DFT results

Formula	Symmetry	Method	Electron effective mass [m₀]	observed
C5H7NO3	Fdd2	r2SCAN+rVV10	15.00	-
SnSe2	I-42d	r2SCAN+rVV10	0.24	SnSe2 (trigonal, P-3m1): electron mass 2.9 m_e (density-of-states)
CsLuSe2	R-3m	r2SCAN+rVV10	0.44	-
NbNdO$_{4}$	C2/c	r²SCAN	1.40	-
Ca4Sb3	Pbam	r2SCAN+rVV10	0.48	-
Bi2VSe4	C2/m	r2SCAN+rVV10	0.37	-
Cs3SbF6	R3	r²SCAN	1.90	-
AgLi$_{2}$RbBr$_{4}$	I-42m	r2SCAN+rVV10	0.39	-
MoTl$_{3}$F$_{7}$	Cm	r2SCAN+U	1.20	-
DyPaN2Se	I4mm	r²SCAN	1.60	-
AlSbO$_{4}$	I4$_{1}$md	r²SCAN	0.33	-
AuYOTe	P4/nmm	r²SCAN	0.58	-
CeLiI$_{3}$	P2$_{1}$/m	r2SCAN+U	3.60	-
C$_{8}$H$_{12}$ClNO$_{6}$	P-1	r2SCAN+rVV10	21.00	-
ZrInAg$_{3}$Te$_{4}$	P-43m	r2SCAN+rVV10	0.84	-
NpFeKN$_{3}$	P-1	r²SCAN	1.90	-
HoCrBr₆	C2	r2SCAN+U+rVV10	3.10	-
MoW$_{3}$Te$_{6}$Se$_{2}$	P-6m2	r2SCAN+rVV10	0.46	-
C$_{26}$H$_{16}$N$_{6}$	P-1	r2SCAN+rVV10	5.90	-
SrZnSnF6	P312	r²SCAN	0.71	-
Np$_{2}$BrF$_{6}$	C2/m	r²SCAN	4.20	-
Tm(SeO3)F	P21/c	r²SCAN	1.60	-
VTl$_{3}$O$_{4}$	Imm2	r²SCAN	1.10	-
ZrLiKO$_{3}$	Cmcm	r²SCAN	0.91	-
ZrAgKTe$_{3}$	P2$_{1}$/m	r2SCAN+rVV10	0.59	-
NaZnAsO4	P63	r²SCAN	0.43	-
NiIn2TiO6	R3	r2SCAN+U	0.44	-
Ag$_{7}$CsS$_{4}$	P4/n	r²SCAN	0.42	-
Co3VSe4	R3m	r²SCAN	5.80	-
NiCs$_{3}$Cl$_{7}$	P4/mbm	r2SCAN+U+rVV10	10.00	-
WFeZn$_{2}$O$_{6}$	P1	r2SCAN+U	1.80	-
NiLi$_{2}$Br$_{4}$	Cmmm	r2SCAN+U	3.60	-